{"compound": "tetragonal YScInN₃(1 0 0)", "space_group": "P4/nmm", "system": "9.9 Å film", "method": "MS0", "calculated bandgap energy [eV]": 0.76}
{"compound": "monoclinic Sr₂SCl₂", "space_group": "C2/m", "method": "HSE06+D3(BJ)", "polycrystalline shear modulus in the Voigt-Reuss-Hill approximation [GPa]": 14.24, "aggregate Young's modulus Y (VRH) [GPa]": 36.32, "elastic constant C11 [GPa]": 64.71, "elastic constant C12 [GPa]": 19.15, "elastic constant C13 [GPa]": 16.00, "elastic constant C33 [GPa]": 29.47}
{"compound": "Ni2Se3", "space_group": "R-3c", "method": "PBEsol", "compression modulus [GPa]": 112}
{"compound": "L12 Pt₃Sn(3 1 1)", "space_group": "Pm-3m", "system": "3.6 Å film", "method": "PET-MAD-S 1.6 (machine-learned potential)", "surface energy per unit area [J m⁻²]": 1.58}
{"compound": "tetragonal CaPbMo₂O₈", "space_group": "I-4", "method": "mBEEF", "E_f [eV atom⁻¹]": -2.42}
{"compound": "trigonal SrCuTeO₆", "space_group": "P312", "system": "neutral Teᵢ center, 27-atom cell, from the pure elements", "method": "SevenNet-l3i5 (machine-learned potential)", "formation energy E_f [eV]": -3.10}
{"compound": "rhombohedral Sc₄CoPd₂Zn(10-10)", "space_group": "R-3m", "system": "6.6 Å film", "method": "mBEEF", "WF [eV]": 3.43}
{"compound": "CdI2-type SiS₂", "system": "freestanding sheet, 3 layers", "method": "rVV10", "cleavage energy [J m⁻²]": 0.39}